First-principles data

Within r2SCAN, the (150) surface of MgZn4O5 (Pna21) is found to have a surface energy of 1.18 J/m².